Simulation summary

* FeZnPb2O6 (iron zinc lead oxide) (R3, #146): LDA+U theoretical bandgap 0.00 eV
* ordered GeTe0.5S1.5 (C2, #5), [010] axis strained uniaxially by -1%: HSEsol theoretical bandgap 2.50 eV
* ordered InSb2O4Br0.5Cl0.5 (I4/mmm, #139): rSCAN theoretical bandgap 1.26 eV
* PtSCl2 (P-1, #2), (100) biaxial strain, ε_∥ = +2.4%, ε_⊥ = 0: vdW-DF-C09 (remark: doubtful: it relaxed to a cell whose proportions differ from the given one's by over 8%) theoretical bandgap 1.37 eV
* ordered CuIn0.25Ga0.25Al0.5S2 (Amm2, #38), [100] axis strained uniaxially by +2%: PBE0-1/3 theoretical bandgap 3.24 eV
* copper metavanadate (CuV2O6) (P-1, #2), (001) biaxial strain, ε = -0.8%: PBEsol+DMFT theoretical bandgap 2.10 eV
* KNaPuCl6 (potassium sodium plutonium chloride) (Cm, #8): HSE06 theoretical bandgap 3.20 eV
* AmCl2 (americium chloride) (P21/c, #14): HISS theoretical bandgap 3.13 eV